Compound  Case  Functional  Remark  ¹⁷O C_Q [MHz]
low-density amorphous InGaZnO4 (5.24 g/cm³)  O atom (bonded to 3 In at 2.05 to 2.13 Å), no defects, quench #8  HSE06 on r2SCAN geometries  such values missed their lab check; a learned potential made the glass  5.98